Calculated properties

compound	space group	case	method	computed smallest direct gap [eV]
triclinic LiCdBO$_{3}$(110)	#2	13.1 Å thick	HSEsol	3.910